First-principles data

compound  symmetry  system  theory  remark  result
SnMoS3Te  No. 156  at 4 gigapascals  r²SCAN+rVV10  doubtful  density of states within about 0.2 eV of the Fermi energy 0.368 states/eV per atom
Hf2TiN2  No. 166  strained +3.38% in shear between [0001] and [1-100]  BEEF-vdW  doubtful: the average over energy may be far from the value at the Fermi level itself, and can even change the other way  density of states within about 0.2 eV of the Fermi energy 0.489 states/eV per atom
Mg2PdGa3  No. 25  -  DFT (r2SCAN)  doubtful  density of states within about 0.2 eV of the Fermi energy 0.256 states/eV per atom
V3Li  No. 65  -  HSE12s  -  density of states within about 0.2 eV of the Fermi energy 0.584 states/eV per atom; Fermi-surface average of vF 4.551 10⁵ m/s
Rh4TiAl5  No. 123  in the unit cell of Rh4CuAl5  rev-vdW-DF2  -  density of states within about 0.2 eV of the Fermi energy 0.307 states/eV per atom
SrAg3Si2  No. 191  -  DFT (PBEsol)  -  density of states within about 0.2 eV of the Fermi energy 0.469 states/eV per atom; free-carrier plasma energy averaged over all directions 5.396 eV; free-carrier plasma energy in the ab plane 5.072 eV; c-axis Drude plasma frequency 5.992 eV; direction-averaged ρλ 12.09 10⁻¹⁶ Ω m²; product of resistivity and electron mean free path in the ab plane 12.50 10⁻¹⁶ Ω m²
Cu8PdPt  No. 83  in the unit cell of Ir8PdPt  DFT (r2SCAN)  -  density of states within about 0.2 eV of the Fermi energy 0.395 states/eV per atom
Pd2AgB  No. 160  -  DFT (LDA)  -  density of states within about 0.2 eV of the Fermi energy 0.244 states/eV per atom; Fermi-surface average of vF 7.448 10⁵ m/s
Hf2MnRu  No. 225  in the unit cell of Ta2MnRu  DFT (PBEsol)  -  density of states within about 0.2 eV of the Fermi energy 0.775 states/eV per atom; Fermi-surface average of vF 4.051 10⁵ m/s; maximum site-projected spin moment 0.278 μ_B
ZrSnS2Te2  No. 156  -  mBEEF  -  density of states within about 0.2 eV of the Fermi energy 0.160 states/eV per atom
Y4Ru3Pd  No. 123  -  HISS  -  density of states within about 0.2 eV of the Fermi energy 0.455 states/eV per atom
MgScIrNi  No. 216  -  SOGGA  -  density of states within about 0.2 eV of the Fermi energy 0.363 states/eV per atom; Fermi-surface average of vF 4.100 10⁵ m/s
Zr3InC  No. 221  -  DFT (PBEsol)  -  density of states within about 0.2 eV of the Fermi energy 0.501 states/eV per atom; GH 82.06 GPa; modulus of elasticity (Hill average) 206.8 GPa; c11 282.7 GPa; c12 73.91 GPa; c44 69.80 GPa
Ta3Pt4  No. 139  -  optB86b-vdW  -  density of states within about 0.2 eV of the Fermi energy 0.485 states/eV per atom
Au3In  No. 59  uniaxial [001] strain of -1%  DFT (r2SCAN)  -  density of states within about 0.2 eV of the Fermi energy 0.298 states/eV per atom
SrCu4Ag  F-43m  on the lattice of SrPd4Ag  rMGGAC  -  density of states within about 0.2 eV of the Fermi energy 0.532 states/eV per atom
Mo2RhNi  Pmmm  -  DFT (PBEsol)  -  density of states within about 0.2 eV of the Fermi energy 0.807 states/eV per atom; Fermi-surface average of vF 3.483 10⁵ m/s; GH 128.5 GPa; modulus of elasticity (Hill average) 334.1 GPa; free-carrier plasma energy averaged over all directions 5.607 eV; direction-averaged ρλ 8.215 10⁻¹⁶ Ω m²
In4N2PSb  No. 8  -  DFT (LDA)  -  density of states within about 0.2 eV of the Fermi energy 0.201 states/eV per atom
Mg2ScPd3  No. 123  -  hybrid DFT (HSE06)  -  density of states within about 0.2 eV of the Fermi energy 0.269 states/eV per atom
TiNbCN  No. 164  -  r²SCAN-L  -  density of states within about 0.2 eV of the Fermi energy 0.354 states/eV per atom
Zr2Ir3Cd2  No. 166  -  DFT (r2SCAN)  -  density of states within about 0.2 eV of the Fermi energy 0.473 states/eV per atom
Zr2TiGa  P4/mmm  on the lattice of Zr2TiSn  SCAN+rVV10  -  density of states within about 0.2 eV of the Fermi energy 0.945 states/eV per atom
Ge3Sn3C2  No. 8  -  DFT (PBEsol)  -  density of states within about 0.2 eV of the Fermi energy 0.143 states/eV per atom; GH 40.56 GPa; modulus of elasticity (Hill average) 104.4 GPa; ν (Hill average) 0.286; Vickers hardness predicted by an empirical model 6.125 GPa; polycrystalline longitudinal elastic wave velocity vl 4.689 km s⁻¹
Pd3MgCu2  P-3m1  on the lattice of Pd3AgCu2  hybrid DFT (HSE06)  -  density of states within about 0.2 eV of the Fermi energy 0.281 states/eV per atom